r2SCAN+rVV10 gives the reaction O-SiCl3* + H2O → O-SiCl2(OH)* + HCl (co-reactant's ligand exchange; following O-H* + SiCl4 → O-SiCl3* + HCl; the grafted Si is bonded to one O of the surface) on α-cristobalite SiO2(101) with 4.9 single silanols per nm² (1.63 nm² cell) a zero-point correction to the activation barrier (from the adsorbed state) of -0.08 eV, a zero-point correction to the transition-state energy (relative to the separated reactants) of 0.03 eV, a zero-point correction to the adsorption energy before reaction of 0.11 eV and a zero-point correction to the reaction energy (from the separated reactants to the separated products) of -0.03 eV.
r2SCAN+rVV10 predicts that the etch step (*Si)3SiCl + HCl(g) → (*Si)2SiCl2 + *SiH (HCl breaking the Si-Si back bond) on Si(111), with one Cl on each top Si atom (1.15 nm² cell) (remark: other bonds change too) has a zero-point correction to the activation barrier (from the adsorbed state) of -0.04 eV, a zero-point correction to the transition-state energy (relative to the separated reactants) of -0.02 eV and a zero-point correction to the reaction energy (from the separated reactants to the product) of 0.07 eV.
r2SCAN+rVV10 predicts that the reaction Si2H6(g) → Si2H5* + H* (dissociative adsorption) at two bonded surface atoms (bare Ge and bare Ge) on Si(110) surface with its remaining dangling bonds terminated by H (1.25 nm² cell) has a zero-point correction to the activation barrier (from the adsorbed state) of -0.02 eV, a zero-point correction to the transition-state energy (relative to the separated reactants) of 0.00 eV, a zero-point correction to the adsorption energy before reaction of 0.02 eV and a zero-point correction to the reaction energy (from the separated reactants to the product) of 0.05 eV.
r2SCAN+rVV10 gives the reaction SiH2Cl2(g) → SiHCl2* + H* (dissociative adsorption) at two bonded surface atoms (bare Ge and bare Ge) on Ge(110) surface with its remaining dangling bonds terminated by H (1.36 nm² cell) a zero-point correction to the activation barrier (from the adsorbed state) of -0.04 eV, a zero-point correction to the transition-state energy (relative to the separated reactants) of -0.04 eV, a zero-point correction to the adsorption energy before reaction of 0.00 eV and a zero-point correction to the reaction energy (from the separated reactants to the product) of 0.02 eV.
r2SCAN+rVV10 gives the reaction CH3Cl(g) → CH3* + Cl* (dissociative adsorption; CH3 goes to the C atom and Cl to the Si atom) at an atom of a step's edge and a top atom bonded to it (bare Si and bare C) on otherwise hydrogen-terminated 4H-SiC(000-1) surface with steps one bilayer high (2.62 nm² cell) a zero-point correction to the activation barrier (from the adsorbed state) of -0.11 eV, a zero-point correction to the transition-state energy (relative to the separated reactants) of -0.07 eV, a zero-point correction to the adsorption energy before reaction of 0.04 eV and a zero-point correction to the reaction energy (from the separated reactants to the product) of 0.08 eV.